DD-PBE0 predicts that H at an interstitial site in amorphous In-Sn-Zn oxide (In:Sn:Zn = 3:1:2 at. ratio) (remark: a learned potential made the glass; not checked against measurements; in r2SCAN it would probably ionise first at some sites; a larger cell would probably lower r2SCAN's barrier at some sites) has a site-to-site variation (standard deviation) of the lowest single-step migration energy, H moving among metals at charge -1 of 0.53 eV. DFT-HSE06 gives interstitial H in amorphous In-Ge oxide (In:Ge = 5:1) (remark: a learned potential made the glass; not checked against measurements; only 5 of 18 sites gave a value; in r2SCAN it would probably ionise first at some sites) a σ_sites of the minimum single-hop barrier for H moving from a metal to a hydroxyl, q = -1 of 0.28 eV. DD-PBE0 predicts that F on O's site in amorphous In-Ga-Zn oxide (In:Ga:Zn = 5:1:6) (remark: a learned potential made the glass; not checked against measurements; a lower hop is often missed; one hop doesn't show how mobile it is) has a spread (standard deviation) across sites of the lowest one-hop diffusion barrier of F, charge +1 of 0.57 eV. HSE06 (relaxed in HSE06) gives H interstitial in amorphous In-Nb-O (In:Nb = 5:1) (remark: a learned potential made the glass; not checked against measurements) a σ over sites of the lowest single-hop barrier, proton hopping to another O, charge +1 of 0.27 eV.